Calculated properties

rhombohedral Au2 Ca1 Mg1(11-20) surface (R-3m), 7.0 Å thin film by mBEEF => work function 3.2 eV
monoclinic La3 Pt2 Si4(110) surface (C2/m), 7.8 Å thin film by vdW-DF-cx => work function 3.2 eV
Al5 Co2 Ni1 Ru2, (11-20) film, about 8 Å thick, orientation given in the ordered crystal's axes, with gallium in place of the outermost aluminum by DFT-r2SCAN => work function 4.8 eV
monoclinic Mo2 Nb1 S5 Se1 (Cm), sheet, 1 monolayer by DFT (LDA) (remark: doubtful) => work function 6.0 eV